DFT results

Hg4SSe2Te (P-4m2) by PBEsol -> V/N 29.4 A^3/atom
Pb3ZrSn2O9 (Cm) by PBEsol -> V/N 14.1 A^3/atom
anti-CdI2-type dititanium oxide (P-3m1), uniaxial ε_[1-100] = -3%, ε⊥ = 0 by SCAN -> electronic density of states near the Fermi level (within about 0.2 eV) 0.327 states/eV per atom, ⟨vF⟩ 4.149 10⁵ m/s
Mn5Co (P-62m) by MEAM (force field) -> elastic stiffness constant C44 31.79 GPa, Poisson's ratio (Voigt–Reuss–Hill average) 0.378, speed of sound (longitudinal, polycrystalline) 5.121 km/s, transverse wave speed cT in a polycrystalline solid 2.268 km/s, θD from elastic constants 332.2 K
Sc4P3S (Cmmm) by LDA -> electronic density of states near the Fermi level (within about 0.2 eV) 0.228 states/eV per atom
C20H17ClN2O4 (P1), at 1.5 GPa by HSE06+D3(BJ) -> calculated energy gap 3.98 eV
CdZnTe2 (P3m1) by HSE06 -> ΔHf -0.58 eV atom⁻¹
TiW (P4/mmm) by LDA -> electronic density of states near the Fermi level (within about 0.4 eV) 1.502 states/eV per atom